First-principles data

r2SCAN+rVV10 run on LiBiCr2O8 in C2 finished: mass density = 4.68 g/cm³, decomposition energy (negative if stable) = -6 meV/atom, cohesive energy (E_coh) = 4.71 eV/atom
r2SCAN meta-GGA run on lead tetrafluoride in I4/mmm finished: mass density = 6.40 g/cm³, decomposition energy (negative if stable) = 20 meV/atom, cohesive energy (E_coh) = 3.31 eV/atom [measured: density = 6.7 g/cm³ (293 K), cohesive energy = 3.02 eV per atom (heats of formation)]
r2SCAN meta-GGA run on KTh3As4 in R-3m finished: mass density = 7.21 g/cm³, decomposition energy (negative if stable) = -10 meV/atom, cohesive energy (E_coh) = 5.16 eV/atom, total DOS at the Fermi energy = 0.28 per eV per atom
r2SCAN meta-GGA run on NaC2O2 in P21/c finished: mass density = 2.17 g/cm³, decomposition energy (negative if stable) = 259 meV/atom, cohesive energy (E_coh) = 5.47 eV/atom
r2SCAN meta-GGA run on Nd3CuAl5 in P-62m finished: mass density = 5.16 g/cm³, decomposition energy (negative if stable) = 31 meV/atom, total DOS at the Fermi energy = 0.47 per eV per atom
DFT (PBE) run on Cs2Pa6As9 in P-31m finished: mass density = 7.14 g/cm³, decomposition energy (negative if stable) = 89 meV/atom, cohesive energy (E_coh) = 4.94 eV/atom, total DOS at the Fermi energy = 1.08 per eV per atom
r2SCAN+rVV10 run on silver cadmium iodide in I-4 finished: mass density = 5.45 g/cm³, decomposition energy (negative if stable) = 18 meV/atom, cohesive energy (E_coh) = 2.37 eV/atom
r2SCAN+rVV10 run on LaTaO2F4 in C2/m finished: mass density = 5.62 g/cm³, cohesive energy (E_coh) = 6.50 eV/atom
r2SCAN meta-GGA run on calcium magnesium silicide in Pnma finished: mass density = 2.24 g/cm³, cohesive energy (E_coh) = 3.32 eV/atom
r2SCAN meta-GGA run on ordered Mg0.5Hg0.5O in R-3m finished: mass density = 8.00 g/cm³, decomposition energy (negative if stable) = -2 meV/atom, cohesive energy (E_coh) = 3.65 eV/atom
DFT (PBEsol) run on Lu3InSe6 in R-3 finished: mass density = 7.09 g/cm³
r2SCAN+rVV10 run on HoInCl6 in R-3 finished: mass density = 4.02 g/cm³, decomposition energy (negative if stable) = 35 meV/atom
r2SCAN+rVV10 run on MAB phase Mo2AlB2 finished: mass density = 7.26 g/cm³, decomposition energy (negative if stable) = 24 meV/atom, cohesive energy (E_coh) = 6.15 eV/atom, total DOS at the Fermi energy = 0.37 per eV per atom
r2SCAN+rVV10 run on cesium strontium iodide in Pm-3m finished: mass density = 3.89 g/cm³, decomposition energy (negative if stable) = 56 meV/atom, cohesive energy (E_coh) = 3.27 eV/atom [measured: CsSrI3 (Cmcm): density = 4.25 g/cm³ (single crystal, Eu-doped)]
r2SCAN meta-GGA run on Ta12Ge16Si8H in P1, without spin polarization finished: mass density = 10.53 g/cm³, cohesive energy (E_coh) = 5.57 eV/atom, total DOS at the Fermi energy = 0.341 per eV per atom
r2SCAN+rVV10 run on LiMgI3 in R-3 finished: mass density = 4.38 g/cm³, cohesive energy (E_coh) = 2.81 eV/atom